Simulation summary

GGA-PBEsol gives Sc₇Ge₂Te₂ (Imm2) a calculated electronic band gap of 0.00 eV.
DD-r2SCANH predicts that BaAs₂O₆ (C2/c) (uniaxially strained by +1.5% along [001]) has a calculated electronic band gap of 6.48 eV.
r²SCAN predicts that La₂FeIr₄Ga₃ (P4̄m2) (remark: not the ground state) has a calculated electronic band gap of 0.00 eV.
DD-r2SCANH+SOC predicts that ScInS₂ (P6₃/mmc) has a calculated electronic band gap of 1.08 eV.
HSE gives CaLaIrZn (Amm2) (uniaxial [001] strain of -2.25%, laterally clamped) a calculated electronic band gap of 0.00 eV.
MS-B86bl gives Hf5IrGa2 (I4/mmm) a calculated electronic band gap of 0.00 eV.
GGA-PBEsol predicts that Hf2InN (R-3m) (+2% uniaxial strain along [11-20], other dimensions held) has a calculated electronic band gap of 0.00 eV.
r2SCANh gives PbGeSi4N8 (I-4) a calculated electronic band gap of 3.16 eV.